First-principles data

La₂GaP (Cmcm, orthorhombic) by Boltzmann equation in the hybrid HSE06 (remark: without scattering by electrons; metallic, and in good metals electrons carry most of the heat; the lattice part leaves out scattering by electrons, so may be too high) => charge-carrier thermal conductivity LσT at 300 K calculated with r²SCAN 8.30 W/m-K, lattice thermal conductivity anisotropy ratio κ_max/κ_min at 300 K (BTE, HSE06) 2.32, min. principal κL (300 K, BTE, HSE06) 2.23 W/m-K, direction-averaged lattice thermal conductivity κ_lat at 300 K from the HSE06 phonon BTE 3.94 W/m-K, directionally averaged HSE06 κL at 300 K with 20 nm grains 1.65 W/m-K
Sc₃InO₂ (001) (Pmmn, orthorhombic) by DFT (r2SCAN) => surface energy 1.06 J/m^2
MgZr₃N₄ (I4/mmm, tetragonal) by DFT (r2SCAN) => formation energy per atom -1.80 eV/atom
half-Heusler ZrPtSn by hybrid DFT (HSE06) => computed VBM–CBM gap 1.31 eV
MgTiIn2 (P4/mmm), (100) surface by r2SCAN+rVV10 => surface energy 1.19 J/m^2
SrPd2Ga2 (P4/nmm), (111) surface by DFT (r2SCAN) => surface energy 1.02 J/m^2
GaTiTaO6 (P42nm) by DFT (r2SCAN) => density ρ 6.81 g/cm^3, decomposition energy (negative if stable) 24 meV/atom, cohesive energy per atom 6.49 eV/atom
Ba₃BiBO₃ (P6₃/mmc, hexagonal) by r2SCAN+rVV10 => formation energy per atom -2.53 eV/atom